Computed values

PET-OMAD-S (machine-learned potential) gives YZrAs (space group P4/nmm, #129) a B0 of 92 GPa.